[r2SCAN on r2SCAN+rVV10 geometries] uncovered (110) face of molybdenum, surface Mo atom (bonded to 10 Mo, and to Cl of the adsorbate; level with the adsorbate-free surface's top heavy atom; one of 6 alike) beside reacted SOCl2 (split into S (on Mo), O (on Mo) and 2 × Cl (on Mo)), coverage 0.89 per nm² (remark: other products may be lower): Bader charge of Mo (ground state) = 0.13 e, Bader charge of Mo (with the core hole, counting its charge) = -0.29 e, range of the initial-state Mo 3d5/2 shifts over the like atoms (highest less lowest) = 0.06 eV